First-principles data

AlInScN₃ in Cm, under biaxial strain of -3.6% in the (001) plane, other dimensions fixed | PBEsol | strain energy 44.37 meV per atom | average in-plane stress (σxx + σyy)/2 (tensile > 0) -15.84 GPa